When LiIO3 [P63] is calculated with DFT-HSE06, the calculated smallest direct gap is 5.157 eV.